bixbyite In2O3 [Ia-3], Gd substituting for In (site 2 of 2), 1 in 16 by PBEsol → total magnetization of the cell 7 μ_B, highest spin moment of any atom 6.835 μ_B
Pu2O2S [P-3m1], P substituting for S, 1 in 6 by BEEF-vdW → total magnetization of the cell 59 μ_B, highest spin moment of any atom 4.964 μ_B
Ba₄GeTeI₂ [P2/m, #10], neutral Ba vacancy defect (next to 2 Ge, 3 I and 1 Te), supercell of 32 atoms by r2SCAN → total magnetization of the cell 2 μ_B, highest spin moment of any atom 0.457 μ_B
Al3AsSb2 [P63mc], neutral Al-on-As antisite, 48-atom cell by r2SCAN (remark: doubtful: the moment doesn't fit the electron count, so bands are partly filled on this k-mesh) → total magnetization of the cell 1.778 μ_B, highest spin moment of any atom 0.307 μ_B
Mg₂InCr₃S₈ [R-3m, #166], Ni dopant on a Cr site, site fraction 1/6 by r2SCAN (remark: not the ground state) → total magnetization of the cell 16 μ_B, highest spin moment of any atom 2.924 μ_B
orthorhombic MgGeN₂ [Pna2₁, #33], Ag dopant on a Mg site, site fraction 1/8 by r2SCAN → total magnetization of the cell 1 μ_B, highest spin moment of any atom 0.264 μ_B
Zr₅FeSb₃ [P6₃/mcm, #193], Co dopant on a Fe site, site fraction 1/4 by PBEsol (remark: doubtful) → total magnetization of the cell 2.211 μ_B
ZrGeO₄ [I4₁/a, #88], Mn dopant on a Ge site, x_Mn = 25% by LDA → total magnetization of the cell 3 μ_B, highest spin moment of any atom 2.765 μ_B